Calculated properties

monoclinic ordered In3.5Ga1.5Sn in P2/m / r2SCAN meta-GGA / mean Bader basin volume (In) 28.6 Å³ / mean Bader basin volume (Ga) 21.5 Å³ / mean Bader basin volume (Sn) 27.9 Å³
CaMg2Cu4 in I4/mmm / r2SCAN meta-GGA / interband ε2 (3 eV) 7.2 / interband ε2 (5 eV) 3.5
monoclinic HfZr4Ru in C2/m / r2SCAN meta-GGA / states at the Fermi level per eV per atom of its element (Hf 5d) 0.66 / states at the Fermi level per eV per atom of its element (Zr 4d) 0.64 / states at the Fermi level per eV per atom of its element (Ru 4d) 0.20
Ca2OsIO6 in C2/m / r2SCAN meta-GGA / distance to the next valence band of its spin 0.76 eV